Relaxed structures from a DFT study of N on O's site near the interface of amorphous Al2O3 on amorphous InGaZn4O7

They can include metastable forms and reference structures, such as a clean host or a free molecule. Learned potentials proposed many of the starting structures, and made any amorphous part.

A periodic cell (Al52Ga11In11NO154Zn44, charge +3), relaxed in r2SCAN:
273
Lattice="11 0 0 0 11 0 0 0 25.5228" pbc="T T T"
O 2.164 0.336 0.005
Al 3.609 1.362 0.062
Zn 3.549 4.402 0.079
O 5.506 3.913 0.191
O 8.552 7.766 0.194
Zn 0.541 1.336 0.254
Al 10.681 4.583 0.406
Zn 2.237 6.986 0.432
Zn 5.076 8.643 0.387
Ga 6.626 0.502 0.505
Zn 10.503 7.907 0.494
O 6.967 9.727 0.594
In 7.551 5.824 0.696
O 3.198 8.854 0.816
Zn 8.591 2.319 1.417
O 5.984 7.204 1.448
O 2.983 5.6 1.48
O 3.923 1.884 1.718
O 10.393 1.577 1.86
O 6.845 1.375 2.105
O 7.723 3.98 2.095
O 0.853 7.615 2.13
In 7.717 8.456 2.146
O 10.832 4.488 2.2
In 5.657 3.201 2.265
Zn 4.458 6.506 2.423
Zn 1.346 5.715 2.622
O 8.664 6.607 2.575
Zn 2.357 8.909 2.655
Zn 10.694 10.906 2.803
O 9.503 9.386 2.962
Ga 3.016 0.959 3.059
O 1.639 10.681 3.061
Zn 0.314 2.781 3.2
O 4.853 4.872 3.409
In 8.925 4.832 3.649
Zn 10.454 7.712 3.568
O 3.762 7.888 3.652
O 6.914 9.568 3.701
Zn 6.271 0.53 3.754
O 2.139 2.432 3.848
O 4.362 10.922 3.771
O 5.354 2.415 4.334
O 1.948 5.471 4.489
Zn 5.194 8.957 4.459
Ga 8.639 10.059 4.608
In 3.402 3.855 4.729
O 10.271 0.185 4.808
O 10.176 3.37 4.755
Zn 5.739 5.749 4.896
O 0.884 8.365 4.89
O 9.888 6.315 5.064
Zn 2.57 7.32 5.114
Zn 1.026 10.316 5.207
O 7.63 0.502 5.344
O 7.535 4.963 5.286
Zn 4.314 0.596 5.62
O 6.347 7.364 5.659
In 0.342 4.878 5.762
O 8.893 8.683 5.787
Zn 9.42 1.652 5.87
In 6.487 3.114 5.947
Ga 8.136 6.893 5.97
O 2.465 0.313 6.142
O 4.786 4.493 6.197
O 4.94 9.774 6.218
O 1.843 3.618 6.625
In 10.699 8.015 6.673
Zn 1.453 1.71 6.84
Zn 6.604 10.721 6.843
O 3.309 7.69 6.861
O 5.443 1.474 7.041
O 8.125 2.595 7.138
Zn 5.372 8.115 7.289
Zn 2.941 9.632 7.314
O 0.557 6.195 7.445
O 0.874 9.528 7.419
O 10.671 1.573 7.522
O 8.838 7.025 7.757
Zn 4.663 5.06 8.011
Zn 2.296 6.851 8.228
O 6.636 9.516 8.346
Zn 4.198 1.176 8.51
Zn 9.663 2.924 8.525
Ga 1.914 3.843 8.485
Zn 0.081 10.899 8.498
Zn 6.917 2.214 8.621
O 5.562 6.684 8.637
O 2.583 2.172 8.911
Zn 10.104 5.8 8.877
O 3.81 10.317 8.968
O 5.812 3.846 9.052
O 3.027 5.151 9.085
In 8.226 8.522 9.246
O 8.703 4.494 9.338
Zn 7.062 5.485 9.288
O 0.314 4.005 9.351
O 9.545 10.151 9.499
O 5.652 1.335 9.922
O 2.417 7.645 9.949
O 8.508 2.044 10.045
Zn 5.641 10.277 10.066
O 1.094 0.001 10.172
O 10.373 7.179 10.245
Zn 5.434 7.405 10.446
O 7.436 7.049 10.54
Ga 8.53 0.316 10.619
Ga 5.405 2.991 10.748
In 2.739 9.624 10.672
In 2.098 1.709 10.911
Ga 1.005 7.26 11.04
O 7.358 9.979 11
Ga 8.478 3.66 11.133
Zn 3.376 5.334 11.051
Zn 10.72 9.927 11.231
Zn 0.354 4.424 11.267
O 4.681 8.957 11.355
O 3.734 3.361 11.5
O 6.731 4.038 11.518
O 9.604 4.989 11.825
Zn 8.964 6.988 11.768
O 1.633 5.759 12.034
O 4.887 6.148 11.993
O 1.108 8.821 11.996
O 2.974 0.258 12.089
O 9.637 0.294 12.103
O 0.669 2.679 12.089
O 5.826 0.427 12.64
O 9.318 8.647 12.719
Zn 6.513 5.453 12.806
O 8.62 2.695 12.94
Zn 7.692 9.724 12.936
N 5.793 1.758 13.047
Ga 10.214 1.773 12.979
Zn 4.731 7.854 13.034
Al 4.185 0.169 13.273
Zn 4.309 3.662 13.44
Zn 10.978 8.657 13.649
O 8.017 6.232 13.708
Zn 9.658 5.249 13.764
Al 1.882 6.077 13.924
O 2.996 7.455 13.877
O 4.553 1.77 14.024
Zn 1.35 2.927 14.046
Ga 7.223 2.495 14.15
O 0.152 6.725 14.149
O 6.365 8.37 14.095
O 2.672 4.38 14.187
O 0.369 1.22 14.278
O 6.137 4.063 14.413
O 10.638 3.854 14.494
O 4.192 9.877 14.476
O 7.304 10.624 14.673
O 1.268 9.569 14.85
Al 7.657 7.432 14.977
Al 2.849 8.784 15.009
Al 5.864 9.751 15.287
Al 0.44 10.996 15.506
O 7.891 1.939 15.812
O 1.712 6.004 15.862
O 9.202 7.796 15.863
Al 8.201 0.226 16.013
Al 6.111 4.932 15.994
Al 0.061 6.822 15.974
O 9.785 10.459 15.966
Al 2.728 4.554 16.108
O 4.379 5.298 16.086
O 1.528 3.206 16.233
Al 10.811 3.869 16.204
O 6.736 6.536 16.172
O 5.389 0.034 16.622
O 3.245 8.22 16.632
O 10.194 5.476 16.717
O 6.594 8.892 16.722
O 7.535 4.276 16.929
O 0.999 0.537 16.997
Al 9.813 9.011 17.002
O 0.398 8.214 17.09
O 9.915 2.918 17.305
Al 1.637 1.993 17.549
Al 8.046 2.625 17.52
Al 3.585 6.417 17.504
Al 5.004 1.357 17.654
Al 8.699 5.388 17.673
O 7.782 0.06 17.759
Al 6.461 7.435 17.806
O 2.95 4.712 17.901
Al 1.972 8.577 17.886
O 3.305 1.531 17.959
Al 6.239 10.136 18.004
O 6.162 2.559 18.14
O 5.101 6.456 18.436
O 7.83 6.619 18.573
O 2.485 7.144 18.7
O 9.488 9.442 18.686
O 2.255 10.002 18.85
O 1.115 2.92 18.943
O 8.778 1.938 19.11
O 5.876 8.794 19.077
O 5.141 0.287 19.205
Al 10.229 3.068 19.177
O 9.193 4.569 19.195
Al 8.975 0.172 19.276
Al 3.296 0.32 19.312
Al 2.489 4.187 19.509
Al 5.758 3.189 19.759
O 3.951 3.141 20.08
O 6.492 4.746 20.12
O 1.129 5.277 20.113
Al 5.205 5.957 20.144
O 0.729 8.396 20.143
Al 9.996 8.496 20.082
Al 8.194 5.624 20.24
O 10.677 0.266 20.262
Al 2.019 6.944 20.394
O 9.328 6.996 20.506
Al 1.166 10.122 20.464
O 7.756 10.795 20.549
Al 4.996 8.653 20.62
O 3.576 5.591 20.663
O 2.419 0.42 20.816
Al 6.17 0.421 20.982
O 10.566 3.015 20.983
O 3.278 8.345 21.027
O 5.901 2.133 21.146
O 5.852 7.201 21.222
Al 0.59 4.352 21.485
O 5.214 10.074 21.596
Al 10.756 1.414 21.714
O 9.53 9.189 21.66
Al 4.195 2.683 21.864
O 2.232 3.738 22.069
O 8.39 5.557 22.089
O 1.825 6.63 22.185
Al 9.034 7.306 22.239
Al 8.419 10.473 22.236
O 0.92 10.092 22.379
O 9.222 1.125 22.519
Al 2.333 0.333 22.625
Al 3.293 5.347 22.56
O 3.947 1.169 22.758
O 4.726 4.114 22.823
Al 2.959 8.072 22.804
O 6.813 0.35 22.921
O 1.061 1.627 22.978
O 10.803 4.79 23.018
O 7.627 7.96 23.028
Al 5.971 7.236 23.128
O 4.209 6.841 23.192
O 10.439 7.5 23.316
O 7.551 3.387 23.42
Al 8.964 4.577 23.401
Al 10.611 9.317 23.427
Al 5.023 10.585 23.387
O 3.231 9.864 23.509
Al 7.894 1.667 23.551
Al 0.817 6.357 23.717
Al 1.641 3.272 23.826
O 8.948 9.966 23.912
Al 6.038 4.231 24.025
O 2.273 5.093 24.12
O 5.729 8.905 24.079
O 6.537 5.895 24.236
O 1.931 7.872 24.273
Al 7.698 8.899 24.584
O 3.045 2.749 24.76
O 5.037 0.439 25.071
O 0.283 9.549 25.129
Al 2.105 9.581 25.059
O 0.413 3.169 25.172
O 9.071 4.721 25.181
O 8.005 1.459 25.271
O 0.338 6.15 25.478

A periodic cell (Al52Ga11In11NO154Zn44, charge +5), relaxed in HSE06:
273
Lattice="11 0 0 0 11 0 0 0 25.5228" pbc="T T T"
O 2.187 0.32 -0.001
Al 3.625 1.351 0.029
Zn 3.577 4.373 0.061
Zn 0.559 1.333 0.201
O 5.521 3.885 0.173
O 8.573 7.777 0.209
Zn 2.308 6.933 0.324
Al 10.707 4.587 0.379
Zn 10.538 7.898 0.444
Zn 5.106 8.649 0.369
Ga 6.646 0.503 0.484
O 6.99 9.73 0.596
In 7.587 5.848 0.668
O 3.215 8.821 0.771
Zn 8.606 2.335 1.377
O 6.024 7.211 1.445
O 3.014 5.599 1.454
O 3.935 1.894 1.687
O 10.412 1.582 1.835
O 6.857 1.379 2.087
O 7.745 4.002 2.073
O 0.851 7.612 2.135
In 7.725 8.465 2.145
In 5.694 3.208 2.23
O 10.86 4.495 2.175
Zn 4.479 6.518 2.385
Zn 1.372 5.725 2.569
O 8.694 6.627 2.599
Zn 2.363 8.886 2.575
Zn 10.636 10.912 2.755
Ga 3.036 0.975 3.007
O 9.495 9.374 3.024
O 1.648 10.693 2.994
Zn 0.321 2.802 3.17
O 4.878 4.885 3.379
Zn 10.442 7.674 3.515
In 8.919 4.84 3.634
O 3.776 7.899 3.629
Zn 6.292 0.54 3.739
O 6.935 9.552 3.733
O 4.362 10.959 3.788
O 2.156 2.412 3.875
O 5.383 2.452 4.302
Zn 5.192 8.978 4.444
O 1.952 5.465 4.476
In 3.436 3.877 4.648
O 10.182 3.405 4.737
Ga 8.657 10.015 4.666
O 10.286 0.182 4.804
Zn 5.757 5.768 4.867
O 0.935 8.416 4.881
Zn 1.105 10.369 4.953
O 9.881 6.367 5.096
Zn 2.604 7.308 5.08
O 7.65 0.479 5.35
O 7.541 4.976 5.27
Zn 4.235 0.581 5.625
In 0.339 4.906 5.734
O 6.351 7.368 5.685
Zn 9.361 1.634 5.855
In 6.444 3.151 5.934
Ga 8.135 6.872 5.992
O 8.908 8.701 5.969
O 2.373 0.256 6.17
O 4.757 4.528 6.173
O 4.897 9.766 6.227
Zn 1.292 1.717 6.625
O 1.751 3.589 6.639
In 10.8 8.074 6.598
Zn 6.553 10.754 6.801
O 3.271 7.647 6.868
O 5.376 1.486 7.009
O 8.079 2.621 7.112
Zn 5.325 8.112 7.271
Zn 2.896 9.597 7.287
O 0.468 6.225 7.43
O 10.61 1.497 7.518
O 0.924 9.306 7.78
O 8.528 6.837 7.86
Zn 4.612 5.192 7.968
Zn 2.198 6.892 8.256
O 6.652 9.593 8.35
Zn 4.131 1.198 8.476
Zn 9.64 2.888 8.53
Ga 1.868 3.792 8.479
Zn 0.018 10.847 8.511
Zn 6.907 2.287 8.61
O 5.467 6.806 8.742
Zn 10.084 5.759 8.863
O 2.614 2.215 9.042
O 5.839 3.997 8.976
O 2.961 5.145 9.025
O 3.833 10.291 8.978
Zn 7.14 5.671 9.068
In 8.197 8.51 9.155
O 0.266 3.985 9.34
O 8.645 4.475 9.367
O 9.44 10.12 9.572
O 5.591 1.455 9.884
Zn 5.66 10.39 9.892
O 8.475 2.031 10.041
O 2.521 7.562 10.052
O 1.007 0.032 10.203
O 10.419 7.109 10.242
In 2.596 9.635 10.529
Ga 5.304 3.168 10.558
O 7.408 7.136 10.586
Zn 5.43 7.488 10.576
Ga 8.463 0.332 10.68
In 2.058 1.697 10.964
Zn 3.29 5.417 10.965
Ga 8.395 3.643 11.098
Ga 1.019 7.246 11.081
O 7.148 10.18 11.156
Zn 0.287 4.406 11.264
Zn 10.639 9.913 11.271
O 3.775 3.46 11.541
O 6.646 3.861 11.644
Zn 9.016 6.992 11.719
O 4.611 9.03 11.653
O 9.525 4.951 11.839
O 3.098 0.238 11.935
O 1.11 8.838 11.964
O 9.595 0.322 12.138
O 0.655 2.685 12.111
O 1.591 5.734 12.058
O 4.884 6.069 12.088
O 9.385 8.672 12.634
Zn 6.696 5.505 12.663
Al 4.327 10.408 12.749
O 5.694 0.667 12.868
Ga 10.201 1.791 13.02
O 8.568 2.662 12.969
Zn 7.79 9.697 12.979
Zn 4.388 4.183 13.315
Zn 4.751 7.633 13.277
N 5.616 1.57 13.731
O 8.063 6.265 13.719
Zn 0.014 8.663 13.656
Zn 9.701 5.266 13.769
O 2.943 7.426 13.923
Al 1.827 6.05 13.965
Zn 1.378 2.908 14.085
O 6.386 8.325 14.137
O 2.691 4.39 14.195
O 0.127 6.739 14.15
O 0.383 1.206 14.268
O 4.557 1.772 14.275
Ga 7.317 2.702 14.269
O 6.134 4.137 14.433
O 4.234 9.794 14.413
O 10.627 3.823 14.495
O 7.279 10.594 14.666
O 1.273 9.583 14.851
Al 7.681 7.416 15.029
Al 2.835 8.787 15.037
Al 5.859 9.713 15.331
Al 0.441 0.007 15.515
O 7.882 1.925 15.832
O 1.641 5.957 15.86
O 9.227 7.82 15.858
O 9.777 10.463 15.948
Al 8.18 0.205 16.015
Al 0.024 6.83 15.989
Al 2.727 4.564 16.122
Al 6.093 4.959 16.053
O 4.367 5.356 16.066
O 1.541 3.203 16.227
Al 10.823 3.881 16.211
O 6.77 6.53 16.215
O 5.396 0.014 16.62
O 3.239 8.218 16.644
O 10.147 5.475 16.688
O 6.62 8.881 16.745
O 7.517 4.247 16.926
O 0.983 0.549 17.003
Al 9.829 9.032 17.009
O 0.403 8.216 17.087
O 9.911 2.937 17.302
Al 3.612 6.423 17.528
Al 1.653 1.99 17.55
Al 8.054 2.605 17.556
Al 5.016 1.332 17.676
Al 8.687 5.353 17.685
O 7.787 0.06 17.759
O 2.986 4.709 17.895
Al 6.489 7.438 17.853
Al 1.963 8.565 17.915
O 3.317 1.514 17.955
Al 6.255 10.13 18.03
O 6.171 2.539 18.153
O 5.127 6.443 18.443
O 7.848 6.596 18.589
O 2.497 7.129 18.699
O 9.496 9.44 18.688
O 2.258 10.002 18.844
O 1.129 2.931 18.925
O 8.81 1.921 19.107
O 5.902 8.779 19.089
O 5.147 0.26 19.197
Al 10.25 3.061 19.175
O 9.194 4.546 19.198
Al 8.998 0.163 19.29
Al 3.304 0.307 19.313
Al 2.512 4.184 19.506
Al 5.763 3.18 19.768
O 3.961 3.135 20.078
O 6.505 4.734 20.121
O 1.153 5.266 20.105
O 0.748 8.392 20.116
Al 10.014 8.488 20.081
Al 8.212 5.614 20.248
Al 5.226 5.946 20.159
O 10.689 0.256 20.261
Al 2.042 6.928 20.392
O 9.344 6.99 20.506
Al 1.176 10.119 20.461
O 7.77 10.789 20.549
Al 5.018 8.645 20.63
O 3.595 5.584 20.658
O 2.427 0.415 20.809
Al 6.195 0.418 21.014
O 10.597 3.003 20.974
O 3.299 8.334 21.014
O 5.901 2.123 21.146
O 5.871 7.194 21.228
Al 0.616 4.342 21.475
O 5.23 10.069 21.596
Al 10.777 1.404 21.708
O 9.546 9.18 21.656
Al 4.198 2.68 21.866
O 2.254 3.732 22.067
O 8.408 5.553 22.087
O 1.843 6.617 22.171
Al 9.046 7.301 22.235
Al 8.444 10.471 22.232
O 0.934 10.089 22.367
O 9.243 1.119 22.511
Al 2.348 0.328 22.614
Al 3.312 5.343 22.554
O 3.958 1.162 22.756
O 4.742 4.109 22.82
Al 2.977 8.068 22.783
O 6.833 0.35 22.909
O 1.076 1.62 22.973
O 10.825 4.784 23.005
O 7.647 7.943 23.04
Al 5.989 7.231 23.13
O 4.224 6.842 23.189
O 10.45 7.494 23.31
O 7.579 3.386 23.418
Al 8.987 4.575 23.392
Al 10.629 9.31 23.41
Al 5.033 10.576 23.381
Al 7.915 1.667 23.535
O 3.248 9.857 23.493
Al 0.824 6.35 23.685
Al 1.652 3.273 23.809
O 8.966 9.961 23.903
Al 6.062 4.224 24.015
O 2.297 5.097 24.113
O 5.756 8.906 24.071
O 6.545 5.889 24.246
O 1.93 7.879 24.23
Al 7.72 8.897 24.579
O 3.042 2.737 24.746
Al 2.12 9.574 25.028
O 5.056 0.426 25.063
O 0.423 3.171 25.15
O 0.301 9.55 25.11
O 9.095 4.736 25.169
O 8.019 1.456 25.253
O 0.373 6.149 25.458

A periodic cell (Al52Ga11In11NO154Zn44, charge +4, net moment 1 μB), relaxed in HSE06:
273
Lattice="11 0 0 0 11 0 0 0 25.5228" pbc="T T T"
Al 3.62 1.356 0.028
Zn 3.565 4.384 0.06
Zn 0.554 1.34 0.207
O 5.512 3.892 0.176
O 8.565 7.78 0.204
Al 10.702 4.589 0.38
Zn 2.277 6.959 0.359
Zn 10.526 7.903 0.447
Zn 5.097 8.652 0.37
Ga 6.639 0.507 0.485
O 6.983 9.735 0.592
In 7.583 5.85 0.677
O 3.207 8.838 0.778
Zn 8.598 2.338 1.382
O 6.013 7.217 1.444
O 3.005 5.607 1.455
O 3.932 1.897 1.683
O 10.408 1.59 1.836
O 6.851 1.386 2.083
O 7.74 4.005 2.079
O 0.854 7.618 2.129
In 7.723 8.47 2.143
In 5.685 3.218 2.238
O 10.857 4.5 2.172
Zn 4.47 6.525 2.393
Zn 1.368 5.725 2.582
O 8.679 6.625 2.584
Zn 2.36 8.907 2.591
Zn 10.642 10.921 2.761
Ga 3.032 0.99 3.012
O 9.495 9.381 3.006
O 1.644 10.708 3.009
Zn 0.319 2.81 3.178
O 4.867 4.895 3.385
Zn 10.453 7.697 3.53
In 8.916 4.85 3.641
O 3.77 7.91 3.63
Zn 6.285 0.557 3.744
O 6.932 9.569 3.716
O 4.359 10.972 3.78
O 2.16 2.44 3.854
O 5.391 2.467 4.296
Zn 5.2 8.977 4.444
O 1.948 5.48 4.479
O 10.182 3.417 4.737
In 3.426 3.891 4.673
Ga 8.65 10.033 4.651
O 10.272 0.194 4.795
Zn 5.753 5.771 4.875
O 0.922 8.428 4.878
Zn 1.085 10.385 4.994
O 9.885 6.366 5.08
Zn 2.595 7.328 5.09
O 7.644 0.493 5.341
O 7.54 4.986 5.275
Zn 4.231 0.583 5.622
In 0.341 4.912 5.744
O 6.353 7.385 5.659
Zn 9.377 1.647 5.864
In 6.443 3.154 5.944
O 8.911 8.705 5.924
Ga 8.134 6.889 5.989
O 2.377 0.278 6.17
O 4.759 4.537 6.182
O 4.897 9.777 6.211
O 1.777 3.619 6.645
In 10.782 8.071 6.608
Zn 1.353 1.734 6.746
Zn 6.549 10.776 6.801
O 3.273 7.66 6.867
O 5.367 1.499 6.992
O 8.084 2.624 7.109
Zn 5.34 8.137 7.267
Zn 2.897 9.608 7.306
O 0.485 6.233 7.43
O 10.618 1.526 7.523
O 0.913 9.353 7.712
O 8.576 6.882 7.839
Zn 4.627 5.197 7.989
Zn 2.222 6.898 8.268
O 6.638 9.603 8.326
Zn 4.144 1.206 8.48
Zn 9.655 2.91 8.546
Ga 1.888 3.835 8.494
Zn 0.037 10.867 8.513
Zn 6.93 2.302 8.623
O 5.498 6.815 8.702
Zn 10.088 5.786 8.88
O 2.579 2.203 8.987
O 5.845 3.99 8.981
O 3.821 10.31 8.973
O 2.989 5.163 9.069
Zn 7.157 5.686 9.079
In 8.191 8.556 9.174
O 0.28 4.008 9.344
O 8.653 4.484 9.365
O 9.475 10.144 9.535
O 5.605 1.446 9.867
Zn 5.646 10.376 9.924
O 8.481 2.046 10.047
O 2.506 7.613 10.034
O 1.016 0.036 10.204
O 10.43 7.119 10.258
O 7.442 7.146 10.534
Ga 8.48 0.334 10.65
Ga 5.322 3.15 10.571
Zn 5.466 7.495 10.554
In 2.623 9.655 10.576
In 2.068 1.71 10.951
Zn 3.347 5.39 11.049
Ga 8.396 3.661 11.122
Ga 1.036 7.251 11.083
O 7.229 10.085 11.052
Zn 0.299 4.415 11.275
Zn 10.642 9.898 11.264
O 3.761 3.418 11.517
O 6.644 3.866 11.639
O 4.618 9.125 11.627
Zn 8.985 6.981 11.734
O 9.541 4.961 11.835
O 3.061 0.262 11.966
O 4.923 6.182 11.97
O 1.107 8.838 11.98
O 9.586 0.309 12.122
O 0.65 2.68 12.107
O 1.611 5.734 12.057
O 9.371 8.665 12.641
O 5.821 0.532 12.804
Zn 6.545 5.423 12.793
Al 4.354 10.512 12.781
Ga 10.195 1.774 13
O 8.593 2.683 12.978
Zn 7.761 9.71 12.953
Zn 4.735 7.688 13.211
Zn 4.308 3.658 13.452
N 5.745 1.543 13.64
O 8.023 6.244 13.704
Zn 0.002 8.647 13.658
Zn 9.659 5.246 13.771
O 2.95 7.415 13.913
Al 1.841 6.035 13.959
O 4.535 1.782 14.089
Zn 1.344 2.899 14.095
O 6.378 8.324 14.116
Ga 7.277 2.591 14.238
O 2.677 4.362 14.206
O 0.131 6.724 14.152
O 0.354 1.202 14.277
O 6.145 4.094 14.445
O 4.227 9.787 14.413
O 10.639 3.854 14.515
O 7.343 10.536 14.7
O 1.271 9.567 14.858
Al 7.668 7.414 15.006
Al 2.843 8.778 15.021
Al 5.863 9.722 15.303
Al 0.452 10.998 15.518
O 7.912 1.91 15.844
O 1.654 5.954 15.864
O 9.217 7.814 15.855
Al 8.204 0.193 16.034
Al 6.102 4.938 16.039
Al 0.032 6.822 15.981
O 9.803 10.46 15.988
Al 2.728 4.554 16.123
O 4.374 5.327 16.089
O 1.537 3.202 16.246
Al 10.83 3.896 16.225
O 6.779 6.513 16.208
O 5.4 0.012 16.616
O 3.236 8.205 16.636
O 10.157 5.485 16.716
O 6.57 8.858 16.737
O 7.521 4.245 16.944
O 1.014 0.543 17
Al 9.83 9.013 17.012
O 0.402 8.2 17.093
O 9.924 2.946 17.315
Al 8.064 2.608 17.541
Al 3.605 6.413 17.523
Al 1.656 1.99 17.558
Al 5.017 1.329 17.659
Al 8.685 5.356 17.691
O 7.785 0.018 17.771
Al 6.478 7.423 17.839
O 2.971 4.707 17.905
Al 1.97 8.56 17.897
O 3.322 1.517 17.967
Al 6.239 10.11 18.012
O 6.171 2.529 18.152
O 5.117 6.44 18.448
O 7.837 6.594 18.598
O 2.497 7.132 18.703
O 9.505 9.424 18.696
O 2.255 9.989 18.846
O 1.131 2.918 18.945
O 8.81 1.907 19.095
O 5.901 8.773 19.094
O 5.146 0.254 19.198
Al 10.244 3.057 19.177
O 9.188 4.544 19.21
Al 8.989 0.146 19.281
Al 3.304 0.297 19.306
Al 2.504 4.18 19.513
Al 5.761 3.176 19.76
O 3.962 3.139 20.085
O 6.498 4.729 20.127
O 1.146 5.268 20.109
O 0.746 8.385 20.141
Al 10.015 8.48 20.089
Al 8.202 5.614 20.25
Al 5.219 5.942 20.159
O 10.687 0.25 20.264
Al 2.038 6.93 20.393
O 9.34 6.985 20.515
Al 1.175 10.113 20.46
Al 5.017 8.639 20.63
O 7.77 10.786 20.553
O 3.589 5.585 20.665
O 2.43 0.406 20.808
Al 6.185 0.408 20.987
O 10.583 3.001 20.979
O 3.299 8.332 21.02
O 5.903 2.116 21.14
O 5.866 7.187 21.233
Al 0.603 4.342 21.475
O 5.23 10.065 21.596
Al 10.772 1.4 21.706
O 9.542 9.178 21.662
Al 4.209 2.675 21.863
O 2.241 3.736 22.065
O 8.395 5.554 22.093
O 1.84 6.62 22.175
Al 9.04 7.299 22.24
Al 8.437 10.472 22.233
O 0.931 10.091 22.371
O 9.239 1.119 22.515
Al 2.345 0.328 22.611
Al 3.304 5.341 22.553
O 3.956 1.162 22.755
O 4.737 4.106 22.824
Al 2.976 8.065 22.788
O 6.828 0.347 22.913
O 1.073 1.62 22.968
O 10.813 4.788 23.004
O 7.64 7.945 23.04
Al 5.984 7.228 23.131
O 4.22 6.837 23.195
O 10.446 7.494 23.314
O 7.571 3.386 23.42
Al 8.979 4.575 23.395
Al 10.622 9.311 23.408
Al 5.033 10.58 23.377
Al 7.908 1.665 23.535
O 3.245 9.858 23.494
Al 0.824 6.351 23.69
Al 1.648 3.273 23.805
O 8.96 9.962 23.905
Al 6.055 4.226 24.02
O 2.287 5.094 24.111
O 5.749 8.905 24.072
O 6.543 5.889 24.25
O 1.931 7.878 24.239
Al 7.71 8.901 24.579
O 3.038 2.741 24.745
Al 2.115 9.579 25.027
O 5.051 0.43 25.061
O 0.417 3.174 25.145
O 0.296 9.551 25.109
O 9.088 4.735 25.172
O 8.015 1.459 25.253
O 2.179 0.327 25.517
O 0.362 6.152 25.459
